First-principles data

DFT-r2SCAN run on CsTlSnCl5Br [Imm2] (remark: doubtful) finished: hole effective mass (harmonic mean over directions) = 1.401 m0
DFT-r2SCAN run on MnScAlS2Se2 [P1] (remark: doubtful) finished: hole effective mass (harmonic mean over directions) = 1.845 m0
r²SCAN+D4 run on GaAlSSe₂ [Cc, monoclinic] finished: hole effective mass (harmonic mean over directions) = 0.505 m0
DFT-r2SCAN run on ordered SrSe₀.₅S₂.₅ [P1, triclinic] finished: hole effective mass (harmonic mean over directions) = 0.798 m0, maximum zone-centre vibrational frequency of the computational cell = 476.6 cm^-1, ΔE_mix vs. Pc SrSe₃ and Pc SrS₃ = -1.362 meV/atom
DFT-r2SCAN run on La₃Cs₃S₃Te₂Se [Cm, monoclinic] finished: hole effective mass (harmonic mean over directions) = 0.773 m0
LDA (VWN) run on PdScAs [F4̄3m, cubic] finished: hole effective mass (harmonic mean over directions) = 0.182 m0
DFT-r2SCAN run on Al₄N₃P [I4̄2m, tetragonal] finished: hole effective mass (harmonic mean over directions) = 0.782 m0
DFT-r2SCAN run on Mg2Cd2ZnS5 [Cm] finished: hole effective mass (harmonic mean over directions) = 0.563 m0, maximum zone-centre vibrational frequency of the computational cell = 360.1 cm^-1
DFT-PBEsol run on Cs₂SbO₃F [I4mm, tetragonal] finished: hole effective mass (harmonic mean over directions) = 1.465 m0, G_Hill = 25.37 GPa, E_Hill = 62.00 GPa, C11 = 132.8 GPa, C12 = 31.33 GPa, C13 = 19.21 GPa
mTASK run on La₂SSe₂ [Immm, orthorhombic] (remark: doubtful) finished: hole effective mass (harmonic mean over directions) = 0.507 m0
DFT-PBEsol run on Cu₃K₃Sb₂ [R3̄m, rhombohedral] (remark: doubtful) finished: hole effective mass (harmonic mean over directions) = 0.592 m0
DFT-r2SCAN run on Ba5RaAs3I3 [Cm] (remark: doubtful) finished: hole effective mass (harmonic mean over directions) = 1.566 m0
DFT-PBEsol run on Rb3La3S3Te2Se [Cm] finished: hole effective mass (harmonic mean over directions) = 0.673 m0, G_Hill = 19.10 GPa, E_Hill = 48.20 GPa, Voigt-Reuss-Hill Poisson ratio ν_VRH = 0.262, polycrystalline longitudinal sound velocity = 3.595 km/s
PBEsol+D3 run on ZnCs₂Cl₄ [I4/mmm, tetragonal] (remark: doubtful) finished: hole effective mass (harmonic mean over directions) = 1.524 m0
DFT-HSE06 run on Ba₄TeO₃ [Pm3̄m, cubic] finished: hole effective mass (harmonic mean over directions) = 0.453 m0
DFT-r2SCAN run on ordered AgBr₀.₇₅I₀.₂₅ [I4̄2m, tetragonal] finished: hole effective mass (harmonic mean over directions) = 0.600 m0
PBEsol+D3(BJ) run on Mg₃BeTeS₃ [R3m, rhombohedral] (remark: doubtful) finished: hole effective mass (harmonic mean over directions) = 0.664 m0
mBJ run on LuSb₂O₄Cl [P4/mmm, tetragonal] finished: hole effective mass (harmonic mean over directions) = 0.904 m0
DFT-r2SCAN run on GaYN₂ [P4̄m2, tetragonal] finished: hole effective mass (harmonic mean over directions) = 1.414 m0
TASK run on K2Zn2STe2 [C2/m] finished: hole effective mass (harmonic mean over directions) = 0.611 m0
DFT-r2SCAN run on Ca₄SrBaP₄ [C2/m, monoclinic] (remark: doubtful) finished: hole effective mass (harmonic mean over directions) = 0.884 m0
DFT (LDA) run on HgPb₂ZnS₄ [P4̄2m, tetragonal] finished: hole effective mass (harmonic mean over directions) = 0.565 m0
DFT-r2SCAN run on Ta₃ZrO₆ [R3̄, rhombohedral] finished: hole effective mass (harmonic mean over directions) = 2.508 m0, maximum zone-centre vibrational frequency of the computational cell = 780.0 cm^-1
DFT-PBEsol run on K₂RbNaOI₂ [I4mm, tetragonal] (remark: doubtful) finished: hole effective mass (harmonic mean over directions) = 1.539 m0
DFT-r2SCAN run on NbHfYO₆ [P3̄1c, trigonal] (remark: doubtful: two programs disagree under PBEsol) finished: hole effective mass (harmonic mean over directions) = 2.186 m0
DFT-r2SCAN run on CdSr₅O₆ [C2/m, monoclinic] (remark: doubtful) finished: hole effective mass (harmonic mean over directions) = 1.780 m0
DFT-r2SCAN run on Zn₂Pb₂STe₃ [Pm, monoclinic] finished: hole effective mass (harmonic mean over directions) = 0.422 m0
DFT-PBEsol run on Au₂Y₂SO₃ [Pm, monoclinic] (remark: doubtful) finished: hole effective mass (harmonic mean over directions) = 1.437 m0
DFT-r2SCAN run on SnNa₂GeBr₆ [R3, rhombohedral] (remark: doubtful: the cell's symmetry or starting geometry may have kept it from a lower structure) finished: hole effective mass (harmonic mean over directions) = 0.345 m0
DFT-PBEsol run on Y₂CdSiO₆ [R3̄, rhombohedral] (remark: doubtful) finished: hole effective mass (harmonic mean over directions) = 2.091 m0
r²SCAN+D3(BJ) run on GaSbSe₄ [P4̄2c, tetragonal] finished: hole effective mass (harmonic mean over directions) = 0.582 m0
AM05 run on SrGeSb₂O₈ [C2/m, monoclinic] (remark: doubtful) finished: hole effective mass (harmonic mean over directions) = 2.261 m0